[r2SCAN] amorphous InGaZnO4 quenched at 270 K/ps, O atom (bonded to 1 In, 1 Ga and 2 Zn; 3.81 Å from the defect) at interstitial H (charge -1; as a hydroxyl; nearest metals Zn at 2.6 Å, Zn at 2.7 Å, Zn at 2.8 Å, In at 2.9 Å and In at 3.3 Å) (remark: not checked against measurements; a learned potential made the glass; metals trap two of the electrons, and in HSE06 such forms are almost never as stable as charge +1; includes a lasting rearrangement of the glass; without the cell's charged background, about 0.2 eV higher per unit of positive charge; with the core hole its sign may differ): initial-state O 1s core-level shift (CLS) from the mean O binding energy in the defect-free film = 0.62 eV, initial-state oxygen 1s core-electron binding energy minus that of the same atom without the defect = -0.23 eV